First-principles data

Q: What does RPBE ΔSCF on r²SCAN+rVV10 geometries give for a surface Ta atom (bonded to 5 N, and to Xe of the adsorbate; 0.7 Å below the adsorbate-free surface's top heavy atom) beside reacted XeF2 (split into Xe (on Ta) and 2 × F (on Ta)) on clean, distorted cubic TaN(100) surface (surface concentration Γ = 0.65 nm⁻²) (remark: its lab check passed, but had no case like this; the thin slab distorts; the surface is metastable, as it has a lower form; the slab is probably too thin, so it may be 0.4 eV off; its calibration, in a metal, may not carry over; other products may be lower)?
A: The Ta 4f7/2 XPS peak position on a Fermi-referenced binding-energy scale calibrated with one measured line is 23.84 eV.